Relaxed structures from a DFT study of Zn on Al's site at the Al core of the 30° Shockley partial in AlSb (F-43m)

They can include metastable forms and reference structures, such as a clean host or a free molecule. Learned potentials proposed many of the starting structures, and made any amorphous part.

The defect in the dipole's cell (Al287Sb288Zn, charge +1), relaxed in r2SCAN:
576
Lattice="23.3494 -21.4254 1.0394 22.1577 21.4254 -0.9375 0 0 17.4789" pbc="T T T"
Sb 13.61 10.261 -0.406
Al 31.296 11.134 -0.327
Al 16.148 11.151 -0.273
Sb 16.173 13.837 -0.25
Sb 18.729 6.691 -0.216
Sb 26.311 6.668 -0.18
Al 21.259 7.568 -0.181
Al 28.827 7.551 -0.235
Sb 21.228 10.244 -0.2
Sb 28.791 10.224 -0.243
Al 23.754 11.125 -0.192
Sb 23.755 13.802 -0.155
Al 18.712 14.711 -0.172
Al 26.274 14.689 -0.185
Al 18.8 4.017 -0.14
Al 26.388 3.995 -0.117
Sb 18.786 17.391 -0.074
Sb 26.302 17.365 -0.102
Al 24.002 0.434 0.04
Al 16.573 0.46 0.048
Al 21.324 18.284 -0.048
Sb 14.119 -0.487 0.136
Al 14.143 -3.17 0.3
Al 29.269 -3.125 0.252
Sb 34.47 -3.901 0.4
Al 11.686 -6.871 0.502
Al 34.422 -6.585 0.509
Sb 11.713 -4.24 0.507
Sb 9.137 -7.636 0.641
Al 6.647 -3.15 0.769
Zn 36.985 -3.088 0.872
Sb 6.7 -0.457 0.93
Al 4.253 0.49 1.043
Sb 44.902 -0.459 1.164
Al 42.399 0.448 1.239
Sb 4.613 3.146 1.318
Sb 37.218 -0.461 1.434
Al 7.181 4.017 1.392
Sb 7.241 6.696 1.494
Al 37.58 4.072 1.627
Sb 37.627 6.736 1.671
Al 9.792 7.556 1.699
Sb 12.441 3.077 1.824
Sb 35.082 3.232 1.815
Al 32.589 7.61 1.813
Sb 32.57 10.272 1.835
Al 12.342 11.192 1.752
Sb 14.91 6.69 1.863
Sb 30.096 6.673 1.942
Sb 17.426 10.26 1.924
Al 27.532 11.113 1.95
Sb 10.438 -0.67 1.996
Al 14.968 4.011 1.951
Al 30.162 3.997 2.01
Sb 22.526 6.675 2.012
Al 17.445 7.578 1.953
Al 25.049 7.557 2.005
Sb 25.013 10.231 1.99
Al 19.961 11.138 1.981
Sb 19.975 13.818 2.016
Sb 27.522 13.785 1.982
Al 22.504 14.702 2.038
Sb 32.758 -0.461 2.126
Sb 20.076 3.119 2.067
Sb 27.655 3.104 2.072
Al 22.6 4.001 2.081
Sb 22.562 17.38 2.132
Al 25.086 18.284 2.109
Sb 25.302 -0.459 2.22
Al 20.238 0.449 2.244
Al 27.816 0.43 2.182
Sb 17.73 -0.447 2.292
Al 12.822 0.451 2.253
Sb 20.406 -18.296 2.402
Al 22.925 -17.386 2.357
Sb 22.997 -14.711 2.446
Sb 22.927 -4.013 2.376
Al 17.878 -3.122 2.405
Al 25.45 -3.13 2.381
Al 17.977 -13.806 2.514
Al 25.525 -13.82 2.453
Sb 17.98 -11.135 2.54
Sb 25.548 -11.144 2.484
Al 28.08 -10.258 2.529
Al 20.497 -10.247 2.488
Sb 20.471 -7.574 2.468
Sb 28.07 -7.582 2.499
Al 22.992 -6.687 2.45
Sb 15.377 -4.032 2.5
Sb 30.558 -4.012 2.481
Al 33.091 -3.098 2.504
Al 15.421 -6.709 2.553
Al 30.603 -6.688 2.575
Al 10.402 -3.285 2.619
Sb 33.168 -11.172 2.685
Al 12.937 -10.295 2.681
Sb 12.923 -7.631 2.712
Sb 35.712 -7.535 2.721
Al 35.078 0.69 2.651
Al 7.875 -6.759 2.84
Sb 7.888 -4.094 2.902
Al 38.253 -6.653 2.956
Sb 38.315 -3.968 3.042
Al 8.165 0.46 3
Al 40.866 -3.144 3.16
Sb 3.083 -0.459 3.234
Al 0.591 0.464 3.299
Sb 41.155 -0.47 3.409
Al 38.655 0.421 3.528
Sb 8.504 3.086 3.561
Sb 38.813 3.117 3.775
Al 11.081 3.916 3.942
Sb 11.076 6.621 3.913
Al 36.37 7.604 3.873
Al 33.877 4.158 4.012
Sb 33.836 6.802 4.003
Al 13.609 7.562 4.024
Sb 13.609 10.259 3.962
Al 31.311 11.134 4.039
Al 28.835 7.564 4.131
Sb 28.798 10.236 4.125
Al 16.145 11.151 4.095
Sb 16.166 13.842 4.117
Sb 16.255 3.117 4.176
Sb 31.43 3.097 4.182
Al 18.791 4.006 4.232
Al 26.389 3.996 4.25
Sb 18.722 6.684 4.153
Sb 26.32 6.67 4.187
Al 21.254 7.565 4.189
Sb 21.229 10.243 4.167
Al 23.756 11.128 4.177
Sb 23.767 13.807 4.211
Al 18.707 14.708 4.201
Al 26.289 14.697 4.183
Al 31.526 0.399 4.331
Sb 23.876 3.109 4.274
Sb 18.778 17.388 4.311
Sb 26.344 17.378 4.263
Al 21.312 18.285 4.329
Sb 21.536 -0.451 4.417
Sb 29.022 -0.465 4.412
Al 24.042 0.438 4.397
Al 16.407 0.452 4.445
Sb 24.169 -18.285 4.538
Al 26.707 -17.38 4.55
Al 19.154 -17.39 4.601
Sb 26.785 -14.705 4.641
Al 21.74 -13.817 4.638
Sb 24.258 -7.577 4.644
Sb 19.149 -4.017 4.586
Sb 26.725 -4.022 4.59
Al 21.66 -3.124 4.553
Al 29.253 -3.128 4.629
Sb 13.879 -0.468 4.563
Sb 19.222 -14.712 4.684
Al 29.325 -13.819 4.708
Sb 21.754 -11.14 4.671
Sb 29.361 -11.137 4.727
Al 16.722 -10.257 4.736
Al 24.279 -10.252 4.665
Sb 16.698 -7.587 4.722
Al 19.21 -6.691 4.655
Al 26.788 -6.696 4.67
Al 14.099 -3.139 4.674
Sb 14.217 -11.164 4.835
Al 31.902 -10.246 4.845
Sb 31.918 -7.552 4.784
Sb 34.487 -3.901 4.767
Al 11.627 -6.699 4.879
Al 34.453 -6.605 4.878
Sb 11.592 -4.001 4.891
Sb 9.132 -7.622 5.01
Al 6.712 -3.156 5.133
Al 37.077 -3.105 5.238
Sb 6.977 -0.473 5.24
Al 35.111 0.706 5.267
Al 4.449 0.459 5.373
Sb 44.827 -0.458 5.561
Al 42.328 0.458 5.647
Sb 37.438 -0.477 5.739
Sb 4.642 3.131 5.677
Al 7.199 4.008 5.742
Sb 7.251 6.689 5.851
Al 37.605 4.085 5.971
Sb 37.635 6.745 6.042
Al 9.798 7.554 6.061
Al 12.343 11.181 6.124
Sb 12.401 3.05 6.217
Sb 35.12 3.226 6.153
Sb 14.897 6.671 6.237
Al 32.584 7.618 6.214
Sb 32.569 10.278 6.217
Al 14.946 3.986 6.329
Al 30.153 4.003 6.347
Sb 30.091 6.678 6.311
Al 17.436 7.566 6.321
Sb 17.423 10.249 6.288
Al 19.959 11.129 6.348
Al 27.532 11.108 6.32
Sb 20.082 3.119 6.433
Sb 27.648 3.105 6.442
Al 22.605 4.001 6.448
Sb 22.529 6.675 6.379
Al 25.051 7.555 6.37
Sb 25.013 10.229 6.358
Sb 19.979 13.809 6.381
Sb 27.517 13.779 6.357
Al 22.509 14.699 6.402
Sb 32.953 -0.401 6.483
Sb 22.573 17.378 6.492
Al 25.097 18.288 6.464
Sb 17.76 -0.453 6.593
Sb 25.272 -0.461 6.612
Al 20.26 0.449 6.576
Al 27.774 0.432 6.584
Al 22.915 -17.382 6.732
Sb 20.392 -18.29 6.778
Sb 22.993 -14.707 6.818
Al 25.52 -13.81 6.825
Sb 20.469 -7.572 6.845
Al 22.99 -6.688 6.824
Sb 15.379 -4.038 6.841
Sb 22.923 -4.014 6.754
Sb 30.59 -3.99 6.841
Al 17.879 -3.126 6.759
Al 25.444 -3.131 6.756
Al 12.666 0.431 6.806
Al 17.983 -13.8 6.882
Sb 17.982 -11.13 6.915
Sb 25.551 -11.134 6.853
Al 20.498 -10.245 6.861
Al 28.085 -10.249 6.901
Sb 28.083 -7.57 6.868
Al 15.427 -6.713 6.908
Al 30.62 -6.673 6.944
Al 33.125 -3.052 6.881
Al 12.937 -10.297 7.018
Sb 12.926 -7.635 7.008
Sb 33.168 -11.176 7.053
Sb 35.71 -7.547 7.103
Al 7.87 -6.77 7.219
Al 10.376 -3.281 7.193
Al 38.255 -6.691 7.345
Sb 7.866 -4.108 7.309
Sb 38.308 -4.006 7.469
Al 40.865 -3.131 7.542
Sb 3.129 -0.452 7.527
Al 0.632 0.465 7.618
Al 8.005 0.488 7.555
Sb 10.371 -0.663 7.809
Sb 41.062 -0.453 7.828
Al 38.551 0.473 7.987
Sb 8.465 3.116 7.952
Sb 38.79 3.147 8.153
Al 36.365 7.614 8.242
Al 11.057 3.931 8.324
Sb 11.066 6.63 8.287
Sb 13.61 10.255 8.333
Al 33.87 4.051 8.363
Sb 33.857 6.723 8.366
Al 13.604 7.561 8.395
Al 31.296 11.132 8.412
Sb 16.276 3.118 8.543
Sb 31.394 3.129 8.542
Sb 18.728 6.69 8.52
Al 28.827 7.551 8.504
Sb 21.228 10.243 8.538
Sb 28.791 10.223 8.497
Al 16.152 11.135 8.466
Al 23.755 11.124 8.546
Sb 16.182 13.819 8.49
Al 31.607 0.465 8.627
Sb 23.872 3.108 8.647
Al 18.8 4.016 8.597
Al 26.388 3.996 8.623
Sb 26.311 6.668 8.559
Al 21.259 7.567 8.557
Sb 23.756 13.801 8.582
Al 18.72 14.701 8.568
Al 26.275 14.688 8.553
Sb 26.303 17.365 8.637
Sb 29.098 -0.454 8.749
Sb 18.796 17.38 8.668
Al 21.333 18.285 8.693
Sb 21.488 -0.449 8.799
Al 24.002 0.435 8.78
Al 16.573 0.46 8.787
Sb 24.18 -18.285 8.9
Al 26.718 -17.383 8.906
Al 21.644 -3.121 8.923
Sb 14.118 -0.487 8.875
Al 19.147 -17.389 8.98
Sb 26.789 -14.708 9.002
Al 21.737 -13.817 9.011
Sb 21.758 -11.14 9.041
Al 24.282 -10.25 9.037
Sb 24.266 -7.574 9.013
Al 19.196 -6.687 9.027
Al 26.796 -6.69 9.038
Sb 19.131 -4.011 8.958
Sb 26.742 -4.014 8.955
Al 14.142 -3.17 9.04
Al 29.273 -3.121 8.992
Sb 19.219 -14.713 9.057
Al 29.331 -13.83 9.071
Sb 29.362 -11.146 9.095
Al 16.71 -10.255 9.107
Sb 16.681 -7.581 9.096
Sb 14.194 -11.142 9.206
Al 31.901 -10.253 9.214
Sb 31.912 -7.559 9.157
Al 11.686 -6.872 9.242
Sb 11.713 -4.241 9.247
Sb 34.46 -3.91 9.153
Al 34.445 -6.615 9.258
Sb 9.137 -7.637 9.38
Al 6.648 -3.15 9.508
Al 37.02 -3.073 9.644
Sb 6.7 -0.457 9.669
Al 4.252 0.49 9.783
Sb 44.904 -0.459 9.905
Al 42.405 0.451 9.98
Sb 37.205 -0.417 10.135
Sb 4.612 3.145 10.058
Al 7.181 4.016 10.132
Sb 7.24 6.694 10.233
Al 37.58 4.073 10.37
Sb 37.625 6.735 10.411
Al 9.791 7.553 10.439
Al 12.343 11.176 10.495
Sb 12.441 3.076 10.563
Sb 35.078 3.242 10.561
Sb 14.91 6.687 10.604
Al 32.589 7.613 10.554
Sb 32.57 10.273 10.576
Sb 10.438 -0.671 10.735
Al 14.968 4.009 10.69
Sb 30.096 6.674 10.683
Al 17.446 7.572 10.692
Al 25.048 7.557 10.744
Sb 17.429 10.25 10.663
Sb 25.012 10.231 10.729
Al 19.962 11.132 10.72
Al 27.532 11.113 10.689
Sb 27.522 13.785 10.721
Sb 20.075 3.12 10.806
Sb 27.655 3.105 10.812
Al 22.599 4.002 10.82
Al 30.162 3.999 10.75
Sb 22.525 6.676 10.751
Sb 19.979 13.811 10.757
Al 22.507 14.699 10.777
Al 25.089 18.283 10.848
Sb 32.745 -0.459 10.868
Al 27.814 0.432 10.923
Sb 22.567 17.377 10.872
Sb 25.301 -0.458 10.96
Sb 17.73 -0.447 11.032
Al 12.822 0.449 10.993
Al 20.238 0.45 10.984
Sb 20.405 -18.295 11.142
Al 22.925 -17.385 11.098
Sb 22.926 -4.012 11.114
Al 17.877 -3.121 11.145
Al 25.449 -3.129 11.118
Sb 22.996 -14.711 11.185
Al 25.525 -13.819 11.192
Sb 25.549 -11.143 11.223
Al 20.496 -10.247 11.227
Sb 20.471 -7.573 11.207
Sb 28.072 -7.581 11.238
Al 22.991 -6.686 11.189
Sb 15.377 -4.032 11.24
Sb 30.564 -4.013 11.219
Al 17.976 -13.806 11.254
Sb 17.98 -11.135 11.279
Al 28.082 -10.258 11.269
Al 15.421 -6.708 11.293
Al 30.606 -6.689 11.319
Al 33.093 -3.085 11.279
Sb 33.166 -11.177 11.426
Al 12.937 -10.294 11.422
Al 10.401 -3.285 11.358
Al 35.06 0.703 11.382
Sb 12.923 -7.63 11.453
Sb 35.714 -7.553 11.475
Al 7.875 -6.76 11.579
Sb 7.888 -4.095 11.642
Al 38.264 -6.702 11.706
Al 8.164 0.46 11.739
Sb 38.324 -4.02 11.806
Al 40.885 -3.149 11.9
Sb 3.083 -0.459 11.975
Al 0.591 0.462 12.041
Sb 41.158 -0.478 12.146
Al 38.659 0.39 12.278
Sb 8.503 3.085 12.3
Sb 38.808 3.093 12.506
Al 36.37 7.601 12.614
Al 11.08 3.915 12.681
Sb 11.075 6.619 12.654
Sb 33.833 6.806 12.747
Sb 13.61 10.254 12.706
Al 33.872 4.165 12.754
Al 13.608 7.559 12.765
Al 16.149 11.138 12.836
Al 31.31 11.135 12.78
Sb 16.255 3.117 12.917
Sb 31.427 3.098 12.923
Sb 18.722 6.683 12.895
Sb 26.319 6.671 12.927
Al 21.254 7.565 12.929
Al 28.834 7.565 12.871
Sb 21.229 10.242 12.909
Sb 28.798 10.237 12.864
Al 23.756 11.127 12.917
Sb 16.173 13.82 12.864
Al 18.71 14.701 12.942
Al 26.289 14.696 12.923
Sb 23.875 3.11 13.014
Al 18.79 4.006 12.973
Al 26.389 3.996 12.99
Sb 23.767 13.806 12.952
Sb 18.78 17.379 13.049
Sb 26.345 17.377 13.004
Al 24.041 0.439 13.137
Al 31.522 0.4 13.079
Al 21.312 18.28 13.067
Sb 21.535 -0.451 13.156
Sb 29.019 -0.465 13.152
Al 16.407 0.453 13.185
Sb 24.168 -18.287 13.278
Al 19.148 -17.4 13.342
Al 26.706 -17.381 13.29
Sb 19.149 -4.017 13.325
Sb 26.723 -4.023 13.325
Al 21.66 -3.123 13.291
Sb 13.878 -0.468 13.303
Sb 19.218 -14.721 13.422
Sb 26.784 -14.706 13.381
Al 21.735 -13.82 13.378
Al 29.324 -13.82 13.448
Sb 21.752 -11.143 13.409
Al 24.277 -10.254 13.404
Sb 24.257 -7.578 13.382
Al 19.21 -6.691 13.395
Al 26.786 -6.698 13.409
Al 14.099 -3.139 13.414
Al 29.25 -3.129 13.367
Sb 29.36 -11.139 13.467
Al 16.722 -10.258 13.475
Sb 16.698 -7.587 13.462
Sb 31.915 -7.556 13.527
Sb 34.48 -3.907 13.525
Sb 14.218 -11.167 13.576
Al 31.901 -10.249 13.586
Al 11.627 -6.699 13.619
Al 34.451 -6.612 13.629
Sb 11.592 -4.001 13.631
Sb 9.131 -7.622 13.75
Al 6.712 -3.156 13.873
Al 37.072 -3.126 14.007
Sb 6.978 -0.473 13.979
Al 35.106 0.693 14.006
Al 4.45 0.458 14.113
Sb 44.824 -0.462 14.301
Al 42.325 0.448 14.39
Sb 4.642 3.13 14.417
Sb 37.431 -0.492 14.486
Al 7.199 4.007 14.481
Sb 7.251 6.688 14.59
Al 37.604 4.065 14.704
Sb 37.635 6.73 14.781
Al 9.797 7.554 14.801
Sb 35.117 3.215 14.889
Al 12.341 11.187 14.864
Sb 12.401 3.051 14.957
Sb 14.898 6.671 14.979
Al 32.582 7.621 14.956
Sb 17.423 10.249 15.034
Sb 32.568 10.28 14.958
Al 14.946 3.986 15.07
Al 30.151 4.004 15.088
Sb 22.528 6.675 15.12
Sb 30.089 6.679 15.051
Al 17.436 7.567 15.065
Al 25.05 7.556 15.11
Sb 25.012 10.229 15.098
Al 19.959 11.13 15.09
Al 27.531 11.108 15.06
Sb 19.979 13.81 15.125
Sb 27.516 13.779 15.098
Al 22.507 14.699 15.143
Sb 32.951 -0.418 15.221
Sb 20.082 3.119 15.174
Sb 27.646 3.104 15.181
Al 22.604 4.001 15.188
Sb 22.571 17.377 15.232
Al 25.094 18.287 15.204
Sb 17.76 -0.453 15.333
Al 20.26 0.449 15.316
Al 27.775 0.431 15.326
Sb 25.272 -0.462 15.351
Sb 20.389 -18.297 15.517
Al 22.912 -17.386 15.472
Sb 22.923 -4.015 15.492
Al 17.88 -3.126 15.498
Al 25.444 -3.132 15.494
Al 12.666 0.432 15.545
Sb 22.99 -14.711 15.556
Al 17.981 -13.806 15.62
Al 25.517 -13.813 15.564
Sb 25.547 -11.137 15.592
Al 28.081 -10.252 15.641
Al 20.497 -10.248 15.6
Sb 20.468 -7.574 15.584
Sb 28.077 -7.573 15.607
Al 15.427 -6.713 15.647
Al 22.989 -6.689 15.563
Sb 15.38 -4.038 15.58
Sb 30.576 -3.995 15.575
Sb 17.981 -11.135 15.654
Sb 12.926 -7.635 15.747
Al 30.612 -6.676 15.686
Al 33.114 -3.075 15.651
Sb 33.168 -11.176 15.793
Al 12.937 -10.298 15.757
Sb 35.711 -7.543 15.851
Al 10.376 -3.28 15.933
Al 7.869 -6.769 15.959
Sb 7.866 -4.108 16.049
Al 38.257 -6.669 16.071
Sb 38.289 -4.003 16.232
Al 40.836 -3.15 16.269
Sb 3.129 -0.452 16.267
Al 8.005 0.488 16.295
Al 0.631 0.463 16.355
Sb 10.371 -0.663 16.549
Sb 41.053 -0.465 16.567
Sb 8.465 3.117 16.691
Al 38.536 0.448 16.761
Sb 38.788 3.135 16.895
Sb 11.067 6.632 17.026
Al 36.365 7.607 16.979
Al 11.058 3.933 17.063
Al 33.869 4.045 17.099
Sb 33.857 6.719 17.104
Al 13.604 7.566 17.135
Sb 16.276 3.118 17.283
Sb 31.393 3.126 17.28
Al 31.614 0.463 17.368
Sb 23.872 3.107 17.387
Sb 21.488 -0.45 17.538
Sb 29.103 -0.455 17.489
Sb 24.179 -18.287 17.638
Al 26.716 -17.385 17.645
Al 19.143 -17.396 17.718
Sb 26.787 -14.71 17.74
Sb 19.132 -4.013 17.698
Sb 26.738 -4.015 17.694
Al 21.646 -3.123 17.663
Sb 19.217 -14.716 17.796
Al 21.736 -13.819 17.75
Al 29.329 -13.833 17.81
Sb 29.358 -11.15 17.834
Sb 21.756 -11.142 17.78
Al 16.71 -10.257 17.845
Al 24.28 -10.252 17.776
Sb 16.681 -7.583 17.835
Sb 24.264 -7.576 17.752
Al 19.196 -6.688 17.766
Al 26.794 -6.691 17.778
Sb 14.195 -11.146 17.944
Sb 31.904 -7.566 17.894
Al 31.895 -10.255 17.953
